[hybrid DFT (HSE06)] an O vacancy near the interface of amorphous Al2O3 on ZnO(11-20), 0.6 Å into the ZnO from interface 2, at a site bonded to 1 Al + 3 Zn (remark: one site in one model; a metastable level; this method missed its lab check): +1/0 trap level above the ZnO valence band edge = 2.29 eV, E_c − E(+1/0), ZnO = 0.23 eV, +1/0 CTL referenced to the VBM of amorphous Al2O3 = 2.90 eV, E_c − E(+1/0), amorphous Al2O3 = 2.54 eV